Simulation summary

Compound	Space group	System	Method	Remark	Result
Ti (titanium)	P6₃/mmc	vacancy-mediated migration of Sc, on Ti's site, paired with a vacancy of Ti	optB86b-vdW on r2SCAN geometries	the same calculation in r2SCAN missed its lab check on differences between solutes; a structure wasn't relaxed in its final electronic state	activation energy of diffusion with equilibrium vacancies 2.60 eV; activation energy for diffusion with a frozen-in vacancy concentration 0.42 eV
diamond cubic silicon	-	Niᵢ–In_Si pair, net spin 1 μB at charge 0 and 0 μB at charge -1, in a metastable form at charge 0	HSE06	from an extrapolated curve; such barriers missed their lab check, and real ones can be far lower	classical hole capture barrier at charge -1 from the configuration coordinate diagram 0.12 eV
α-quartz silica	-	Tc_Si defect, net spin 3 μB at charge 0 and 4 μB at charge -1	r²SCAN	this method missed its lab check	acceptor ionization energy (0/-) 4.27 eV; acceptor level (0/-) below E_c 2.34 eV
C (carbon)	Fd3̄m	Hf_C defect, charge +1, spin 1/2, about Cs symmetry, nucleus: C with 4 C at 1.51 to 1.55 Å, 2.22 Å from the atom with the most spin, mean of 2 alike	HSE06	-	isotropic ¹³C hyperfine coupling constant 26.6 MHz; b(¹³C) (where A∥ = a + 2b) 4.73 MHz; local spin population from Voronoi analysis 0.035 electrons; integrated s spin density inside the atomic PAW sphere 0.004 electrons; p-orbital spin population in the atom's PAW sphere 0.022 electrons
symmetric Σ9 (221)[11̄0] tilt boundary with Ti-for-Ni substitution in NiAl (CsCl prototype)	-	4.06 solute atoms per nm²	r2SCAN + Landauer transport	this method missed its lab check on pure metals' clean boundaries; a lower structure may exist; may not be converged	change in specific resistance relative to the clean grain boundary 0.090 fΩ m²; areal resistance 1.21 fΩ m²; mean electron reflection probability 56.2 %; area-normalized Landauer conductance 0.4651 ×10¹⁵ S/m²
single H₂ molecule on a pristine free-standing 1H-MoS₂ monolayer	-	at the transition state for passing through	r2SCAN+rVV10	the gas bonds to the opening on its way, and may stay there; the molecule splits and forms again on the way	highest harmonic vibrational frequency of the guest (sheet fixed) 1267 cm-1; 2nd largest harmonic wavenumber from the guest-only partial Hessian (sheet frozen) 1116 cm-1; harmonic frequency of the adsorbate's 3rd highest mode (substrate held fixed) 1026 cm-1; harmonic vibrational wavenumber ν̃ of the guest, 4th highest mode, host atoms frozen 936 cm-1; harmonic vibrational wavenumber ν̃ of the guest, 5th highest mode, host atoms frozen 700 cm-1; ν‡ along the reaction coordinate (sheet held fixed) 223 cm-1
corundum (alumina)	-	Zr_Al–La_Al pair, charge -1, spin 1, about C1 symmetry, nucleus: La with 8 O at 2.16 to 3.06 Å, part of the defect, 2.79 Å from the atom with the most spin	DD-PBE0 on HSE06 geometries	-	local spin population from Voronoi analysis 0.280 electrons
ZrC (zirconium carbide)	Fm3̄m	Fᵢ defect, another low site, F takes a site of C and pushes that atom out, F next to 6 Zr and 1 C, host C displaced off the lattice sites, 0.21 Å from the nearest ideal C site	r²SCAN	-	net Bader charge of fluorine -0.88 e; F Bader volume 10.8 Å³
zircon-type hafnium silicate	-	Zn_Hf defect, charge -1, spin 1/2, about Cs symmetry, nucleus: O with 1 Si at 1.61 Å and 2 Hf at 2.12 to 2.25 Å, 2.67 Å from the atom with the most spin, mean of 2 alike	PBEsol on HSE06 geometries	this charge is never the stable one	isotropic hyperfine parameter a for ¹⁷O 0.00 MHz; anisotropic ¹⁷O hyperfine coupling constant b (A∥ = a + 2b) -5.45 MHz; eQV_zz/h at the ¹⁷O nucleus -2.06 MHz; local spin population from Voronoi analysis 0.033 electrons
amorphous In-Ga-Zn oxide (In:Ga:Zn = 5:1:6)	-	O atom (bonded to 2 In and 2 Zn at 1.98 to 2.33 Å), defect-free, quenched sample 5	HSE06 on r2SCAN geometries	such values missed their lab check; a learned potential made the glass	¹⁷O quadrupolar coupling constant C_Q 1.76 MHz
extra gold atom in CH₂-bridged organosilicate glass (SiCOH) with a CH₂ bridge fraction of 0.25	-	charge +3, mean over cells' lowest sites	r²SCAN	the glass is a bond-switching model	Au Bader charge 0.24 e; total magnetisation 0.0 Bohr magnetons
monoclinic zirconia	P2₁/c	N_O–Al_Zr pair, charge +3, spin 1/2, on the O site with 3 Zr at a mean 2.09 Å, about C1 symmetry, nucleus: Zr with 6 O at 2.01 to 2.28 Å and 1 N at 2.86 Å, 2.86 Å from the atom with the most spin	HSE06	the isotropic part is numerically unsure by about 3 MHz; the isotropic part lacks core polarization	⁹¹Zr principal hyperfine coupling constant of smallest magnitude 0.34 MHz; ⁹¹Zr hyperfine interaction tensor eigenvalue of second-largest magnitude 5.61 MHz; A(⁹¹Zr) principal value (largest in magnitude) 6.67 MHz
entrance-channel complex of the gas-phase Ni(PF₃)₃ + CH₃CH₂I → Ni(C₂H₅)I(PF₃)₃ oxidative addition	-	singlet	PBE0-D3(BJ)//ωB97X-D3(BJ) (ωB97X-V for some structures)	not checked against measurements	relative enthalpy at 298 K (vs. separated reactants) -87.8 kJ/mol
InSb (F-43m) with Si on 3.12% of the Sb sites (4.5×10²⁰ cm⁻³)	-	periodic array of neutral dopants, at the undoped r2SCAN+rVV10 lattice, no spin-orbit coupling	r²SCAN	the same calculation in HSE06 missed its lab check	increase in the optical gap ΔE_g,opt (undoped host, rigid bands, equal hole density) 0.404 eV; hole optical mass from rigid-band filling of the pure host to the same carrier concentration 0.375 mₑ; unscreened plasma energy of the undoped host in the rigid-band approximation at the same hole concentration 1.29 eV
reaction CH3OH* → CH3* + OH* on Ir(211) precovered with 1.6 hfac per nm²	-	1.82 nm² cell, hfac: hexafluoroacetylacetonate	harmonic transition-state theory on RPBE//rev-vdW-DF2	-	log10 of the forward rate constant in s⁻¹ at 200 °C -3.8; log10 of the forward rate constant in s⁻¹ at 300 °C -0.7; log10 of the forward rate constant in s⁻¹ at 400 °C 1.5; base-10 logarithm of the per-site reverse rate constant in s⁻¹ at 300 °C and unit coverages -6.1
amorphous phase of In-Ga-Zn-O with 2:1:1 cation stoichiometry	-	O atom (neighbours Ga at 1.83 Å (which has 4 O), Zn at 1.94 Å (4 O), In at 2.11 Å (5 O); 3.02 Å from the defect) at an O vacancy (charge +2; the missing O was bonded to 1 In, 2 Ga and 1 Zn; nearest metals Ga at 2.1 Å, Ga at 2.3 Å, In at 2.7 Å, Ga at 3.0 Å and Zn at 3.0 Å), 1 eV broadening, energy scale calibrated to ZnO's measured peak	r2SCAN with half a core hole	not checked against measurements; a learned potential made the glass; includes a lasting rearrangement of the glass	cross section at the 1st of 4 maxima in the O K-edge NEXAFS spectrum 0.91 Mb; σ_abs at O K-edge peak 2 of 4 0.87 Mb; O K-edge XANES peak cross-section (peak 3 of 4) 1.16 Mb; O K-edge XAS peak cross-section (peak 4 of 4) 0.43 Mb